First-principles data

Calculations on YInN2 in Pna21 with r2SCAN with independent particles and HSE06's gap, at 589 nm yield a birefringence at 589 nm (if below the direct band gap) of 0.039 and a real part of the refractive index at 589 nm (provided the direct gap exceeds the photon energy) of 2.53. Calculations on YGaN₂ in Pna2₁ with r2SCAN with independent particles and HSE06's gap, at 589 nm yield a birefringence at 589 nm (if below the direct band gap) of 0.080 and a real part of the refractive index at 589 nm (provided the direct gap exceeds the photon energy) of 2.44. Calculations on Cu₃MgV₄O₁₄ in P1 with r2SCAN+U with independent particles and r2SCAN+U's gap, at 589 nm yield a birefringence at 589 nm (if below the direct band gap) of 0.309 and a real part of the refractive index at 589 nm (provided the direct gap exceeds the photon energy) of 2.41. Calculations on Mg₃ZnTe₄ in I4̄2m with r2SCAN+rVV10 with independent particles and G0W0's gap, at 589 nm yield a birefringence at 589 nm (if below the direct band gap) of 0.000 and a real part of the refractive index at 589 nm (provided the direct gap exceeds the photon energy) of 2.39. Calculations on Cu₂MgSiSe₃S in Cm with r2SCAN with independent particles and HSE06's gap, at 589 nm yield a birefringence at 589 nm (if below the direct band gap) of 0.130 and a real part of the refractive index at 589 nm (provided the direct gap exceeds the photon energy) of 2.74. Calculations on CaSnO3 in Pnma with r2SCAN with independent particles and HSE06's gap, at 589 nm yield a birefringence at 589 nm (if below the direct band gap) of 0.011 and a real part of the refractive index at 589 nm (provided the direct gap exceeds the photon energy) of 1.95. With r2SCAN with independent particles and HSE06's gap, at 589 nm, we obtain for Nd2CdO2Se2 in P42/nmc (remark: 4f levels left out) a birefringence at 589 nm (if below the direct band gap) of 0.059 and a real part of the refractive index at 589 nm (provided the direct gap exceeds the photon energy) of 2.54. With r2SCAN+rVV10 with independent particles and HSE06's gap, at 589 nm, we obtain for Cs2BeO2 in P21/c a birefringence at 589 nm (if below the direct band gap) of 0.057 and a real part of the refractive index at 589 nm (provided the direct gap exceeds the photon energy) of 1.79. With r2SCAN with independent particles and HSE06's gap, at 589 nm, we obtain for perovskite calcium manganate in Pnma a birefringence at 589 nm (if below the direct band gap) of 0.022 and a real part of the refractive index at 589 nm (provided the direct gap exceeds the photon energy) of 2.87. With r2SCAN with independent particles and HSE06's gap, at 589 nm, we obtain for Na₅AsSe₄Br₂ in Amm2 a birefringence at 589 nm (if below the direct band gap) of 0.091 and a real part of the refractive index at 589 nm (provided the direct gap exceeds the photon energy) of 2.10. Calculations on Ga₄Al₂O₉ in P3̄c1 with r2SCAN with independent particles and HSE06's gap, at 589 nm yield a birefringence at 589 nm (if below the direct band gap) of 0.025 and a real part of the refractive index at 589 nm (provided the direct gap exceeds the photon energy) of 1.87. With r2SCAN with independent particles and HSE06's gap, at 589 nm, we obtain for SrTiO₃ (strontium titanium oxide) in Amm2 a birefringence at 589 nm (if below the direct band gap) of 0.020 and a real part of the refractive index at 589 nm (provided the direct gap exceeds the photon energy) of 2.29.